Calculated properties

We ran optB88-vdW//rev-vdW-DF2 on the reaction H2* + Cl* → HCl* + H* on Sc/Si-terminated ScSi(010) (axes c < a < b) (remark: the same calculation in rev-vdW-DF2 missed its lab check; freeing the products takes more than this barrier; probably too high; no saddle, and the path may rise further; a reactant or product has no intact minimum) and found that its energy barrier of the proposed pathway from the isolated adsorbed reactants is 2.05 eV.